DFT results

Compound & Symmetry & System & Functional & Remark & Result \\
\hline
Na4CaPbIn2SeS7 & Pm & - & r²SCAN & - & net magnetic moment 0.00 μB/atom \\
MgCoGa2 & Pnma & (210) facet, spin-restricted & r²SCAN & - & work function 4.15 eV \\
Nb5Ge3 & I4/mcm & O_i & MS2 & in a cell of 16 atoms & binding energy of one added O atom 1.80 eV; volume that one added O atom takes up 10.1 Å³ \\
TlCd2O2(BO3) & C2/m & - & r²SCAN & no self-trapped carrier was found & electron self-trapping energy 0.00 eV \\